## oxygen vacancy with added hydrogen near the interface between Si4O5N2 and (001) silicon, 4.7 angstroms inside the Si4O5N2 (amorphous) from interface 1
HISS results
remark: one site in one model; shallow levels aren't counted
stable charge state at the Si VBM: 1 e
stable charge state at the Si CBM: 0.00 e

## BN (space group F-43m), S on N's site next to Si on B's site, charge 0, atom: Si with 3 N at 1.64 to 1.74 Å, 1 B at 1.92 Å and 1 S at 2.12 Å, part of the defect
PBEsol ΔSCF on r²SCAN geometries results
remark: such values missed their lab check; the frozen core may make Si's shifts 10 to 20% too large
Si 2p core-level binding energy shift relative to substitutional Si on the B site in charge state +1: -2.73 eV

## an O vacancy near the interface of amorphous HfO2 on monolayer MoS2, 6.1 Å into the amorphous HfO2 from interface 2, at a site bonded to 3 Hf
HISS results
remark: one site in one model; one charge is only metastable; not converged with the cell's size; a lower structure may be missing; the same calculation in HSE06 missed its lab check
ε(+2/+1) − E_VBM (monolayer MoS2): 3.81 eV
ε(+2/0) − E_VBM (monolayer MoS2): 3.57 eV

## SiH2(NHtBu)2 adsorbed on W(110), with half a layer of O in threefold hollows (2×1), coverage 0.59 per nm², reacted: split into SiC8H21N2 (on O) and H (on W), 1 Si-H bond opened
rev-vdW-DF2 results
remark: not checked against measurements; other products may be lower
adsorption energy of the reacted state relative to the gas-phase molecule (negative if exothermic): -1.93 eV

## cubic ordered Ga0.25Al0.75P (space group P-43m), Hf_Ga, atomically ordered alloy
hybrid DFT (HSE06) results
remark: this method missed its lab check on levels
ZPL for capture of a valence-band hole (initial charge state 0): 1.95 eV
E_rel (h⁺ capture at q = 0): 0.11 eV
emission maximum assuming radiative hole capture by a center of charge 0: 1.84 eV
emission FWHM at room temperature for hole capture in charge state 0: 0.18 eV

## (111) surface of CaF2, reaction Ca* + 2 F* + 2 CO(g) → Ca vacancy + CaF2(CO)2(g) at a top Ca atom (originally bonded to 7 F), 1.52 nm² supercell
HSE06-D3(BJ)//r²SCAN+rVV10 results
remark: not checked against measurements
ΔE_overall per atom removed: 5.77 eV

## ZrSi2 (space group Cmcm), dissolved Ta, rich limits set by the pure elements or spontaneous vacancies, ignoring other compounds
PBEsol on r²SCAN geometries results
remark: the same calculation in r2SCAN missed its lab check
equilibrium activation energy for diffusion by the Zr vacancy mechanism, relative to its most stable site (Zr-rich limit): 9.39 eV
equilibrium activation energy for diffusion by the Zr vacancy mechanism, relative to its most stable site (Si-rich limit): 6.56 eV

## p(2×2)-reconstructed Si(100) (initially bare, buckled dimers) after an uptake of 13.5 F atoms nm⁻², one impact of a neutral 15 eV Ar atom, normal incidence, impact parameter 0.72 Å to F (1.0 Å above the top) and 1.81 Å to Si (0.2 Å below the top), slab at 0 K, at the instant of peak force on the projectile
r²SCAN molecular dynamics results
remark: one trajectory, not a mean
force experienced by the projectile: 18.0 eV/Å
instantaneous distance of the projectile from the nearest fluorine atom: 1.71 Å
depth z of the projectile (z = 0 at the topmost host atom, z > 0 below): -2.24 Å
kinetic energy carried by the projectile: 7.09 eV

## Zr(NMe2)4 adsorbed on α-cristobalite SiO2(101) with 4.9 F per nm², molecular adsorption, coverage 0.61 nm⁻²
r²SCAN+rVV10 results
remark: at best metastable, as a reacted form is lower in r2SCAN+rVV10
Bader net charge on the adsorbed molecule or its fragments: 0.11 e
adsorption-induced vacuum level shift: -0.94 eV

## N2H4(ads) → NH2NH(ads) + H(ads) on Ru(0001) with 1.3 nm⁻² of preadsorbed 2,4-dimethylpentadienyl, 1.59 nm² cell, dmpd: 2,4-dimethylpentadienyl
r²SCAN+rVV10//rev-vdW-DF2 results
remark: the same calculation in rev-vdW-DF2 missed its lab check on clean surfaces' barriers; the clean surface's cell may differ in width
transition-state destabilisation relative to the clean surface, both energies referenced to the gas (positive = less stable): 0.28 eV

## O2 adsorbed on Ir(211) precovered with 9.1 O per nm², 1.09 nm² cell
RPBE//rev-vdW-DF2 results
remark: the same calculation in rev-vdW-DF2 missed its lab check on clean surfaces; the layer rearranges into a higher form than its reference, and a lower one may exist; the layer has a lower arrangement that the search missed; the search may have missed a lower arrangement of the layer
Ead (negative = bound): -0.06 eV

## normal Si-O bond at the orthorhombic HfO2(100)/amorphous SiO2 interface, 0.6 Å into the amorphous SiO2 from interface 1, total charge 0, reaction: among the atoms of Si-O + H2O, a step that breaks Hf-O, Hf-O and O-H and forms Hf-O and O-H
r²SCAN+rVV10 + transition-state theory with a kT/h prefactor results
remark: one path at one site in one model; a more direct path may be much lower; not checked against measurements
log10 of the ZPE-corrected forward rate constant in s⁻¹ at 125 °C: -9.5
log10 of the ZPE-corrected forward rate constant in s⁻¹ at 400 °C: -0.1
log10 kr (s⁻¹, ZPE-corrected, T = 125 °C): 9.3
log10 kr (s⁻¹, ZPE-corrected, T = 400 °C): 11.0

## ordered Hf0.5Zr0.5O2 (space group Pc), H_i–Y_Zr pair, polar orthorhombic phase, Hf and Zr in alternate (001) planes, charge -1, spin 1/2, about C1 symmetry, nucleus: Zr with 7 O at 2.11 to 2.28 Å and 1 H at 2.50 Å, with the most spin
hybrid DFT (HSE06) results
remark: this charge is never the stable one
spin-up minus spin-down electron count in the atom's Voronoi cell: 0.371 electrons
local s-channel spin population (PAW-sphere projection): 0.032 electrons
p-projected spin magnetization within the atom's PAW sphere: 0.003 electrons
d-orbital spin population in the atom's PAW sphere: 0.292 electrons
f-orbital spin population in the atom's PAW sphere: 0.001 electrons

## polar orthorhombic (Pca21) HfO2 with Sc on 3.12% of the cation sites and V on 3.12% of the cation sites, σ = 0, Hf30ScVO64 SQS (one configuration), homogeneous P reversal through P4_2/nmc
r²SCAN+rVV10 results
mean anion shift relative to the cation sublattice: 0.538 Å
path-averaged effective charge of an anion: -1.93 e

## wurtzite GaN doped with 8.33% Fe on the cation sites, unstressed, one Ga44Fe4N48 SQS, +P to −P along the lowest unconstrained path located, 48 f.u. switched
DFT (PBEsol) results
remark: not checked against measurements
polarization switching barrier: 112.5 meV per formula unit

## Si interface diffusion at the W(110) ∥ TiN(111) CSL interface (N termination), 14:13 heterointerface supercell, azimuthal angle 0.8°, misfit strain of 0.8% and -2.2% accommodated in TiN
DFT (r2SCAN) results
remark: this method missed its lab check; an idealized interface
substitutional Si energy relative to the most stable Si site there: 0.00 eV
energy of the Si–vacancy pair on the W lattice sites above the Si ground-state configuration there: 0.29 eV

## organosilicate glass (SiCOH) with one methyl group to each Si (modelled as Si22C22O33H66), one Cl2 molecule, at one cell's bottleneck, centred 1.17 Å from the nearest atom of the undisturbed glass, closest contact Cl to H 2.51 Å, at the transition state
r²SCAN+rVV10 results
remark: the glass is a bond-switching model; for the intact gas, which may also react with the glass; one of the path's saddles is unconfirmed, so the barrier may be too low; the top is approximate, as no saddle converged
net AIM charge on the molecule: -0.03 e
bond length r of the molecule: 1.989 Å
Δr_max of the host atoms: 2.39 Å
strain energy of the glass network: 0.72 eV

## zinc-blende InP (space group F-43m), Sn on In's site next to a vacancy of P, charge +1, spin 1/2, about Cs symmetry, nucleus: P with 4 In at 2.55 to 2.58 Å, 2.55 Å from the atom with the most spin, mean of 2 alike
DD-PBE0 on HSE06 geometries results
remark: this charge is never the stable one
spin-up minus spin-down electron count in the atom's Voronoi cell: 0.050 electrons

## polar orthorhombic (Pca21) ZrO2 with Sc on 12.5% of the cation sites and Mo on 6.25% of the cation sites, cell relaxed to zero stress, single Zr26Sc4Mo2O64 SQS, all units switched together through Pbcm, oxygen penetrating the cation planes
r²SCAN+rVV10 results
mean anion shift relative to the cation sublattice: 0.736 Å
path-averaged effective charge of an anion: -2.04 e

## Pd in place of one Ta atom 3.3 Å below the Si-terminated TaSi2(10-12) surface
rev-vdW-DF2 results
remark: this method missed its lab check on pure metals
substitutional energy of Pd at the Ta site (μ_Pd and μ_Ta from the pure solids): 1.38 eV
segregation energy E_seg with respect to the same type of site at a depth of 4.2 Å (negative if this site is favoured): -0.44 eV

## amorphous In2O3, O atom (bonded to 4 In; 3.77 Å from the defect) at interstitial H (charge +1; as a hydroxyl; nearest metals In at 2.4 Å, In at 2.4 Å, In at 2.5 Å, In at 2.7 Å and In at 3.5 Å)
DFT (r2SCAN) results
remark: not checked against measurements; a learned potential made the glass; the structure isn't a minimum in HSE06; without the cell's charged background, about 0.2 eV higher per unit of positive charge; with the core hole its sign may differ
initial-state O 1s core-level shift (CLS) from the mean O binding energy in the defect-free film: 0.21 eV
O 1s binding energy shift without final-state effects, relative to the same atom in the absence of the defect: 0.03 eV

## argutite (germanium oxide), V_O–As_Ge pair, charge 0, spin 1/2, about Cs symmetry, nucleus: Ge with 5 O at 1.87 to 1.96 Å, with the most spin
PBEsol on HSE06 geometries results
remark: this charge is never the stable one
⁷³Ge quadrupolar coupling constant: 19.0 MHz
spin-up minus spin-down electron count in the atom's Voronoi cell: 0.324 electrons

## loss of one H atom from adsorbed CH3CH2OH to the Rh(111) surface, leaving CH3CHOH* and H*, at a fluorine precoverage of 9.9 atoms per nm², supercell area of 1.01 nm²
harmonic transition-state theory on rev-vdW-DF2 results
remark: this method missed its lab check on clean surfaces' barriers; any barrier to entering the layer is left out
common logarithm of the reaction probability per surface collision from the gas phase at 300 °C, layer blocking not included: 0.0

## aqueous cleavage of the Si-C bond of SiF3-C≡CH (a cluster model of a low-k film, as made or after a plasma) by acid hydrolysis with H3O⁺, 3 additional explicit H₂O, etchant at 1 mol L⁻¹, associative reaction path
ωB97M-V/SMD//B3LYP-D4 results
remark: this method missed its lab check; probably too high, as the hydronium must stay beside the bond
complexation free energy at 25 °C (reactant complex minus separated reactants): 33.5 kJ mol⁻¹
ΔG_TS1 vs. isolated reactants (Si–O bond making plus 2 H transfers, T = 25 °C): 84.1 kJ mol⁻¹
ΔG of the adduct intermediate with respect to the separate reactants at 25 °C: 51.5 kJ mol⁻¹
free energy of the second transition state (Si–C bond breaking and hydrogen transfer) relative to the isolated reactants at 25 °C: 126.0 kJ mol⁻¹
ΔG(separated reactants → product complex) at 25 °C: -24.7 kJ mol⁻¹